{"formula": "NbS", "sg": "#156", "case": "Pb_Nb center, 1/18 substitution", "xc": "r2SCAN+SOC", "density of states within about 0.4 eV of the Fermi level [states/eV per atom]": 0.604}
{"formula": "SrFe2P4", "sg": "#139", "xc": "HSE03", "density of states within about 0.4 eV of the Fermi level [states/eV per atom]": 0.417}
{"formula": "orthorhombic PdSi", "case": "Ni_Pd center, 1/16 substitution", "xc": "HISS", "density of states within about 0.4 eV of the Fermi level [states/eV per atom]": 0.213}
{"formula": "BaPtCu", "sg": "#187", "xc": "hybrid DFT (HSE06)", "density of states within about 0.4 eV of the Fermi level [states/eV per atom]": 0.295}
{"formula": "MoW2Ni3P3", "sg": "#38", "xc": "hybrid DFT (HSE06)", "density of states within about 0.4 eV of the Fermi level [states/eV per atom]": 0.430, "energy of mixing from WNiP and MoNiP in the P-62m structure [meV/atom]": -3.885}
{"formula": "MnAl", "sg": "#123", "xc": "BEEF-vdW", "density of states within about 0.4 eV of the Fermi level [states/eV per atom]": 0.580, "spin polarisation near the Fermi level [%]": -41.78, "largest spin moment on one atom [μB]": 2.295, "measured": "MnAl (τ, P4/mmm): ordered moment 1.94 μB (for Mn)"}
{"formula": "HfSi2", "sg": "#15", "case": "Pb_Si center (next to 6 Hf and 2 Si), 1/20 substitution", "xc": "r2SCAN+rVV10", "density of states within about 0.4 eV of the Fermi level [states/eV per atom]": 0.256}
{"formula": "AuCu4Sn3", "sg": "Pmm2", "xc": "DFT (r2SCAN)", "density of states within about 0.4 eV of the Fermi level [states/eV per atom]": 0.396}
{"formula": "FeCo2NiSe6", "sg": "R3", "case": "neutral Se interstitial, 30-atom cell", "xc": "vdW-DF-C09", "density of states within about 0.4 eV of the Fermi level [states/eV per atom]": 0.728}
{"formula": "YZnSn", "sg": "#194", "xc": "N12", "density of states within about 0.4 eV of the Fermi level [states/eV per atom]": 0.230}
{"formula": "ordered Sn0.5Ge0.125Si0.375", "sg": "#160", "case": "In_Sn center (site 1 of 4), 1/16 substitution", "xc": "rMS-RPBEl", "density of states within about 0.4 eV of the Fermi level [states/eV per atom]": 0.197}
{"formula": "ScPd2Ag", "sg": "#123", "xc": "DFT (r2SCAN)", "remark": "doubtful: the average over energy may be far from the value at the Fermi level itself, and can even change the other way", "density of states within about 0.4 eV of the Fermi level [states/eV per atom]": 0.480}